Computed values

Mo-on-Mo(111) thermal ALD with a Mo(C5H5)(allyl)(CO)2 dose ahead of each NH3 dose, doses: 10 Pa for 2 s then 100 Pa for 10 s, with 5 s purges; a mean-field microkinetic model on rev-vdW-DF2 (worse than guessing on published processes) (remark: this model missed its lab check; the precursor already loosens a ligand as it lands; the model has no sink for the precursor's carbon, so any that stays limits growth; saturation is unsure, as dense layers rebuild the surface; no growth of Mo, with solid C favoured; that may be false, as this functional puts deposition too far uphill); net per-cycle Mo growth at 100 °C 0.00 atoms/nm²; net per-cycle Mo growth at 200 °C 0.00 atoms/nm²
MoOCl4/SiHCl3/H2 thermal ALD of MoSi2 on Mo/Si-terminated tetragonal MoSi2(110), doses: 10 Pa for 2 s then 100 Pa for 10 s then 100 Pa for 10 s, with 5 s purges; a mean-field microkinetic model on r2SCAN+rVV10//rev-vdW-DF2 (worse than guessing on published processes) (remark: this model missed its lab check; some by-products' volatility is assumed; no growth of MoSi2; that may be false, as this functional puts deposition too far uphill; the amount may depend on the film's assumed reach); net per-cycle Mo growth at 400 °C 0.00 atoms/nm²; net per-cycle Si growth at 400 °C 0.0083 atoms/nm²